Crystal, Space group, System, Functional, Remark, E_form [eV]
NiP₄Si₃, I-42m, "neutral antisite nickel on the phosphorus sublattice, 32 atoms per supercell, pure elements as reference", WC, doubtful: it includes the strain energy of another functional's geometry, 1.5
Al₂CNTi₄, P-3m1, "neutral aluminum vacancy defect, 32 atoms per supercell, pure elements as reference", PBE, -, 3.0
Ti4Pt3NiSi8, Pm, "neutral Si vacancy (next to 4 Pt and 2 Ti), 32-atom cell, from the pure elements", PET-OMAD-S (machine-learned potential), -, 1.6
Pb₃Se₄Sn₂Te, I4mm, "neutral lead vacancy defect (next to 5 Se and 1 Te), 30 atoms per supercell, pure elements as reference", SevenNet-l3i5 (machine-learned potential), -, 1.1
Al₃In₃N₈Sc₂, Cmm2, "neutral antisite indium on the scandium sublattice (site 1 of 2), 32 atoms per supercell, pure elements as reference", PET-OMat-S (machine-learned potential), -, 3.2
Al₄Co₂PtRu, Cmmm, "neutral antisite cobalt on the platinum sublattice, biaxial ε∥ = -1.5% on (001) ≡ {100}_tet, 32 atoms/cell, μi from the pure elements", TPSS, doubtful: it includes the strain energy of another functional's geometry, 0.9
ilmenite MgO₃Ti, -, "neutral titanium vacancy defect, 40 atoms per supercell, pure elements as reference", r2SCAN, doubtful: it includes the strain energy of another functional's geometry, 15.8
Mo₂NbS₈W, P3m1, "neutral sulfur vacancy defect (site 5 of 8), 36 atoms per supercell, pure elements as reference", PBE+D3(BJ), -, 3.4
Cd₅S₂SeTe₂, Cm, "neutral sulfur vacancy defect (site 2 of 2), 30 atoms per supercell, pure elements as reference", LDA, -, 3.4
LaOI, P4/nmm, "neutral O vacancy, 24-atom cell, from the pure elements", SCAN, doubtful: it includes the strain energy of another functional's geometry, 7.0
GeSb₂Se₂Te₂, -, "neutral tellurium vacancy defect (3-fold site) in a sheet, 28 atoms per supercell, pure elements as reference", LDA, doubtful: it includes the strain energy of another functional's geometry, 1.5
OZn, P4₂/mnm, "neutral lithium at an interstitial site, 32 atoms per supercell, pure elements as reference", PBEsol, -, -0.6